DFT results

crystal; case; method; remark; result
the reaction SiF2N(CH3)2* → SiFN(CH3)2* + F* on Si-terminated TaSi2(10-12); -; optB88-vdW//rev-vdW-DF2; not checked against measurements; ΔE_r (each adsorbed species calculated separately) 0.64 eV
bare α-Al2O3(0001); "C atom (bonded to 3 H and Ga; C-Ga 1.98 Å) of intact adsorbed GaMe3, coverage 0.73 per nm²"; r2SCAN ΔSCF on r2SCAN+rVV10 geometries; "not checked against measurements; at best metastable, as a reacted form is lower"; "shift in carbon 1s binding energy from that of carbon bonded to 3 H and Ga in trimethylgallium vapour -0.45 eV; initial-state part of the C 1s shift (relative to C bonded to 3 H and Ga in gaseous GaMe3) 0.66 eV; final-state (screening) part of the C 1s shift (relative to C bonded to 3 H and Ga in gaseous GaMe3) -1.11 eV"
Sr-doped polar orthorhombic ZrO₂ (Pca2₁) with Sr on 3.12% of cation sites and charge-compensating vacancies on 1.56% of O sites; (001) film, -2% biaxial strain, Zr₃₁SrO₆₃ SQS cell, homogeneous polarization switching via Pbcm with O crossing the cation planes; r2SCAN+rVV10; not checked against measurements; "polarisation switching barrier 115.2 meV per formula unit; energy offset of the reversed-polarization state from the starting state, without dopant migration -0.1 meV per formula unit; half the switched polarization along c 62.6 μC/cm²"
gas-phase electron-impact dissociative ionization e + GeH₃(CF₃) → GeH₃⁺ + CF₃ + 2e; -; r2SCAN-D4//ωB97X-D3(BJ); not checked against measurements; thermodynamic threshold energy at 0 K 11.17 eV
amorphous HfO2 with 6.7 OH per nm²; reaction O-H* + Ru(EtCp)(NC4H4) → O-Ru(NC4H4)* + EtCpH (Ru(EtCp)(NC4H4) = (ethylcyclopentadienyl)(pyrrolyl)ruthenium), 1.19 nm² cell; r2SCAN+rVV10; "this method missed its lab check on barriers; one patch of a glass that a learned potential made"; "transition-state energy relative to the adsorbed state 2.37 eV; ΔE_TS (vs. separated reactants) 0.48 eV"
gaseous InMe2(NHtBu); name: (tert-butylamido)dimethylindium; binary-encounter-Bethe (BEB) theory on Hartree-Fock orbitals with an ωB97M-V threshold; not checked against measurements; "electron collisional ionisation rate coefficient in a Maxwellian plasma with kT_e = 2 eV 7.2e-16 m³/s; electron collisional ionisation rate coefficient in a Maxwellian plasma with kT_e = 3 eV 5e-15 m³/s; electron collisional ionisation rate coefficient in a Maxwellian plasma with kT_e = 5 eV 3e-14 m³/s; electron collisional ionisation rate coefficient in a Maxwellian plasma with kT_e = 10 eV 1.6e-13 m³/s"
gas-phase reaction Y(SiMe3)3 → Y(SiMe3)2 + SiMe3; -; PBE0-D3(BJ); -; "Y-Si bond distance to the departing ligand in the reactant complex 2.884 Å; total Wiberg-Mayer bond order to the leaving ligand 0.83; compliance-based force constant of the bond that breaks 83 N/m; q_Bader(leaving ligand) in the reactant -0.54 e; unrelaxed electronic dissociation energy 222 kJ/mol"
Ti_4/ML-WSe₂ (ML = monolayer); most stable structure located, not reacted with the substrate; rev-vdW-DF2; "the same calculation in r2SCAN+rVV10 missed its lab check; rests on an intact structure that is metastable against reacting with the surface"; adatom detachment energy (one atom, final state an isolated adatom) 1.70 eV